[r²SCAN] Sc5InSi2 (I4/mcm): logarithmic volume derivative of the magnetic moment = 1.88, modulus of hydrostatic compression = 78.3 GPa
[r²SCAN] ScFePt6 (P4/mmm, No. 123): logarithmic volume derivative of the magnetic moment = 0.54, modulus of hydrostatic compression = 232 GPa